First-principles data

When Ag hopping between interstitial positions in BN (F-43m) (path: the lowest for long-range travel, charge 0) is calculated with DFT-HSE06 (remark: not checked against measurements), the lowest eigenvalue of the saddle-point elastic dipole tensor relative to the orientation-averaged ground state (positive for lattice expansion) is -29.2 eV, the intermediate principal value of the saddle-point elastic dipole tensor relative to the orientation-averaged ground state (positive = expansive) is -2.1 eV and the largest principal value of the saddle-point elastic dipole tensor relative to the orientationally averaged ground-state dipole tensor (positive for lattice expansion) is 31.2 eV.

We ran HISS on Bi on La's site in hexagonal La2O3 (P-3m1) (net spin 0 μB at charge +2 and 1 μB at charge +1) (remark: one charge is never the lowest (negative U); one vibration describes it poorly; such values missed their lab check) and found that its Huang-Rhys parameter for charge state +2, from the relaxed geometry of charge state +1 is 71, its ħΩ (charge +2, +2/+1 configuration coordinate) is 29 meV, its Huang-Rhys parameter for charge state +1, from the relaxed geometry of charge state +2 is 51, its ħΩ (charge +1, +2/+1 configuration coordinate) is 33 meV and its emission linewidth at 0 K for electron capture by the +2 charge state is 0.43 eV.

We ran r2SCAN+rVV10 on barium-doped Hf0.5Zr0.5O2 in the polar Pca2_1 phase, Ba on 3.12% of cation sites with compensating V_O on 1.56% of O sites (film orientation (001), biaxial strain -1%, one Zr16Hf15BaO63 SQS, switching path: uniform, via Pbcm, oxygen through the cation planes) and found that its volume per cation site at the transition state is 32.96 Å^3 and its theoretical band gap E_g (at the transition state) is 4.1 eV.

We ran rev-vdW-DF2 on a layer of adsorbed CN on the Al/Cu-terminated (101) facet of θ-CuAl2 (periodic surface cell of 1.41 square nanometres) (remark: not checked against measurements; the surface itself rearranges; lies above a mixture of thinner and denser layers in rev-vdW-DF2) and found that its adlayer formation energy per adsorbate at 2.8 nm⁻², from CH4(g), NH3(g) and H2(g) is 2.38 eV.